Computed values

[DFT (PBEsol)] MgV4S8 (space group F-43m), tellurium replacing sulfur (Te(S)) (4-fold site), 1 of 32 replaced (remark: doubtful: it includes the strain energy of another functional's geometry): substitution energy = 1.38 eV
[r2SCAN+D3(BJ)-ATM+SOC] HfZrMoRh (space group P4mm), silver replacing rhodium (Ag(Rh)), 1 of 8 replaced (remark: doubtful: it includes the strain energy of another functional's geometry): substitution energy = 1.69 eV
[r2SCAN+rVV10] Rh7Ni2 (space group P-31m), iron replacing nickel (Fe(Ni)), 1 of 6 replaced: substitution energy = -0.51 eV
[r2SCAN meta-GGA] MgPb3S4 (space group C2/m), antimony replacing magnesium (Sb(Mg)), 1 of 6 replaced (remark: doubtful): substitution energy = 3.33 eV
[r2SCAN+SOC] LaNiGa3 (space group I4mm), yttrium replacing lanthanum (Y(La)), 1 of 5 replaced (remark: doubtful: it includes the strain energy of another functional's geometry): substitution energy = 0.20 eV
[DFT (PBEsol)] Sr2ZnO3 (space group Pnma), sulfur replacing oxygen (S(O)) (site 1 of 3), 1 of 24 replaced: substitution energy = 1.82 eV
[HSE06 hybrid DFT] NbO (space group Pm-3m), gadolinium replacing niobium (Gd(Nb)), 1 of 12 replaced (remark: doubtful): substitution energy = 0.05 eV
[r2SCAN+D3(BJ)] YInSe3 (space group R3m), S substituting for Se (next to 1 In), 1 in 21: substitution energy = -0.39 eV
[HSE06 hybrid DFT] β-Y2Si2O7 (space group C2/m), Pt substituting for Si, 1 in 6: substitution energy = 10.71 eV
[mBEEF] KCu2NbSe4 (space group Pm), cadmium replacing copper (Cd(Cu)) (site 2 of 2), 1 of 8 replaced (remark: doubtful: it includes the strain energy of another functional's geometry): substitution energy = 1.06 eV
[HSE06 hybrid DFT] V2GaC (space group P63/mmc), iridium replacing gallium (Ir(Ga)), 1 of 8 replaced: substitution energy = 0.19 eV
[MACE-MPA-0+D3(BJ) (machine-learned potential)] Sb2Se2Te (space group R3m), I substituting for Te, 1 in 7: substitution energy = -0.48 eV
[optB88-vdW] In6AlPSb6 (space group P1), Pb substituting for In (site 3 of 3), 1 in 12 (remark: doubtful: it includes the strain energy of another functional's geometry): substitution energy = 0.84 eV
[SCAN+rVV10] stannite Cu2CdSnS4 (space group I-42m), V substituting for Cd, 1 in 4 (remark: doubtful: it includes the strain energy of another functional's geometry): substitution energy = 0.36 eV
[HSE06 hybrid DFT] HfVGa (space group I4/mmm), manganese replacing vanadium (Mn(V)), 1 of 10 replaced: substitution energy = 1.90 eV
[PET-MAD-S 1.6+D3(BJ) (machine-learned potential)] wurtzite ZnTe (space group P63mc), Sn substituting for Zn, 1 in 18: substitution energy = 1.82 eV
[r2SCAN meta-GGA] K2Sn2S5 (space group C2/c), chlorine replacing sulfur (Cl(S)) (site 1 of 3), 1 of 20 replaced: substitution energy = 0.04 eV
[r2SCAN+rVV10] Ca2Ag4Al5 (space group Fmmm), cadmium replacing aluminum (Cd(Al)) (site 3 of 3), 1 of 15 replaced: substitution energy = 0.13 eV
[SevenNet-l3i5 (machine-learned potential)] Sr2Pt3AuGa4 (space group C222), aluminum replacing gallium (Al(Ga)) (site 1 of 3), 1 of 12 replaced (remark: doubtful): substitution energy = -0.39 eV
[MS-PBEl] Ta2NbCN2 (space group P3m1), boron replacing nitrogen (B(N)) (next to 6 Ta), 1 of 8 replaced: substitution energy = 3.15 eV
[HSE06 hybrid DFT] Mo2CrMn3 (space group R-3m), vanadium replacing chromium, 1 of 4 replaced: substitution energy = -1.64 eV
[HSE06 hybrid DFT] Cu3NbS2Te2 (space group Cmm2), O substituting for S, 1 in 8: substitution energy = -0.82 eV
[r2SCAN meta-GGA] ordered CdS0.6Te0.4 (space group Cm), antimony replacing tellurium (Sb(Te)), 1 of 6 replaced: substitution energy = 1.67 eV
[PET-OMat-S (machine-learned potential)] half-Heusler YbPtBi, aluminum replacing platinum (Al(Pt)), 1 of 16 replaced: substitution energy = 3.25 eV